DFT results

According to PET-OMat-S (machine-learned potential), rhombohedral Mo6S8U (R-3) (biaxial ε∥ = +3%, (10-10) plane) has a strain energy per atom of 17.78 meV/atom and a mean in-plane normal stress in the tension-positive convention of 4.833 GPa. At the LC-ωPBE level, Si (Ia-3) (+3% uniaxial strain along [110]) shows a strain energy per atom of 10.40 meV/atom and a σ (uniaxial, tension positive) of 6.193 GPa. According to PET-OMat-S (machine-learned potential), tetragonal PPt5Ti (P4/mmm) ((001)-plane biaxial strain: +3%, cell clamped out of plane) has a strain energy per atom of 37.97 meV/atom and a mean in-plane normal stress in the tension-positive convention of 12.28 GPa. At the rVV10 level, C10H14O4Pt (P-1) (-2.4% biaxial strain in the (001) plane, other dimensions held) shows a strain energy per atom of 1.396 meV/atom and a mean in-plane normal stress in the tension-positive convention of -1.138 GPa. According to PET-OMat-S (machine-learned potential), tetragonal Co3Ni2 (P4/mmm) (biaxial ε∥ = +0.75%, (110) plane) has a strain energy per atom of 0.846 meV/atom and a mean in-plane normal stress in the tension-positive convention of 1.592 GPa. At the MACE-MPA-0 (machine-learned potential) level, monoclinic Ca2GeSe8SnSr4 (C2/m) (sheared by +2.4% between the [001] and [010] axes) shows a strain energy per atom of 2.251 meV/atom and a tangential stress of 1.046 GPa. At the DFT-r2SCAN level, rhombohedral Al3As5In4Sb2 (R3m) (biaxial ε∥ = -0.8%, (10-10) plane) shows a strain energy per atom of 1.211 meV/atom and a mean in-plane normal stress in the tension-positive convention of -0.901 GPa. According to MACE-MPA-0 (machine-learned potential), MgAl2O4 spinel (Fd-3m) (+1.5% uniaxial strain along [111]) has a strain energy per atom of 2.265 meV/atom and a σ (uniaxial, tension positive) of 4.983 GPa. At the DFT-PBEsol level, orthorhombic AlAu4GaLa2Zn2 (C222) (sheared by +5.4% between the [100] and [010] axes) shows a strain energy per atom of 5.727 meV/atom and a tangential stress of 1.665 GPa. At the PET-MAD-S 1.6 (machine-learned potential) level, HfTiCu (P4/nmm) (-0.75% biaxial strain in the (110) plane) shows a strain energy per atom of 1.120 meV/atom and a mean in-plane normal stress in the tension-positive convention of -1.403 GPa. According to SevenNet-0 (machine-learned potential), hexagonal CrSn2 (P6_222) (biaxial ε∥ = +1.5%, (0001) plane) has a strain energy per atom of 1.869 meV/atom and a mean in-plane normal stress in the tension-positive convention of 0.858 GPa. At the r2SCAN+D3(BJ) level, 36H-silicon carbide (biaxial ε∥ = -1.5%, (0001) plane) shows a strain energy per atom of 9.436 meV/atom and a mean in-plane normal stress in the tension-positive convention of -10.14 GPa. According to PET-OMAD-S (machine-learned potential), orthorhombic GaIn2S (Cmcm) (biaxial ε∥ = -2%, (010) plane) has a strain energy per atom of 4.631 meV/atom and a mean in-plane normal stress in the tension-positive convention of -1.758 GPa. According to rSCAN, cubic Cd3In (Pm-3m) (biaxial ε∥ = +2.4%, (001) plane) (remark: doubtful) has a strain energy per atom of 5.946 meV/atom. At the DFT-r2SCAN level, Cr2Hf2C3 (R3m) (+2% biaxial strain in the (10-10) plane) shows a strain energy per atom of 10.74 meV/atom and a mean in-plane normal stress in the tension-positive convention of 7.351 GPa. At the SOGGA11 level, monoclinic CdPb2S2Se2Sn (Pm) (biaxial ε∥ = -0.8%, (100) plane) shows a strain energy per atom of 0.910 meV/atom and a mean in-plane normal stress in the tension-positive convention of -0.572 GPa. At the Stillinger-Weber (force field) level, beta-mercury sulfide (F-43m) (biaxial ε∥ = +1.5%, (001) plane) shows a strain energy per atom of 2.766 meV/atom and a mean in-plane normal stress in the tension-positive convention of 1.164 GPa. According to DFT-r2SCAN, Mg2Mo4NiRh5 (I4/mmm) (+2% biaxial strain in the (001) plane, other dimensions held) (remark: doubtful) has a strain energy per atom of 16.22 meV/atom. According to SevenNet-0 (machine-learned potential), orthorhombic CaMn2O5 (Pmmn) (uniaxially strained by +3% along [001]) has a strain energy per atom of 2.819 meV/atom and a σ (uniaxial, tension positive) of 2.470 GPa. According to DFT-PBEsol, hexagonal Ir3Mo (P6_3/mmc) (biaxial ε∥ = -1%, (0001) plane) has a strain energy per atom of 7.013 meV/atom and a mean in-plane normal stress in the tension-positive convention of -7.989 GPa. At the MACE-MPA-0 (machine-learned potential) level, rhombohedral Ge4Si (R-3m) (biaxial ε∥ = -2%, (11-20) plane) shows a strain energy per atom of 9.381 meV/atom and a mean in-plane normal stress in the tension-positive convention of -3.374 GPa. According to PET-OMat-S (machine-learned potential), scheelite zirconium germanate (biaxial ε∥ = -1%, (001) plane) has a strain energy per atom of 2.960 meV/atom and a mean in-plane normal stress in the tension-positive convention of -4.449 GPa. At the DFT-HSE06 level, orthorhombic F5GaZn (Immm) (uniaxially strained by -1.5% along [100]) (remark: doubtful: two programs disagree under PBEsol) shows a strain energy per atom of 2.065 meV/atom. At the PET-OMat-S (machine-learned potential) level, trigonal CNNb2 (P-3m1) (biaxial ε∥ = +1.5%, (10-10) plane) shows a strain energy per atom of 8.533 meV/atom and a mean in-plane normal stress in the tension-positive convention of 8.094 GPa.